{"formula": "cubic Ti6IrPt", "sg": "Pm-3", "xc": "r²SCAN", "titanium 3d density of states at the Fermi energy per eV per titanium atom": 0.78, "iridium 5d density of states at the Fermi energy per eV per iridium atom": 0.24, "platinum 5d density of states at the Fermi energy per eV per platinum atom": 0.14}
{"formula": "tetragonal LaFe4Ge6", "sg": "I-42m", "xc": "r²SCAN", "lanthanum 5d density of states at the Fermi energy per eV per lanthanum atom": 0.056, "lanthanum 4f density of states at the Fermi energy per eV per lanthanum atom": 0.018, "iron 3d density of states at the Fermi energy per eV per iron atom": 0.22, "germanium 4s density of states at the Fermi energy per eV per germanium atom": 0.005, "germanium 4p density of states at the Fermi energy per eV per germanium atom": 0.039}